DFT (PBEsol) run on InGaSc2N4 (P3m1), P3m1 order with 30% unlike pairs finished: density = 4.996 g/cm³, mean distance to the nearest neighbour = 2.043 Å, lattice constant a = 3.444 Å, lattice constant c = 21.39 Å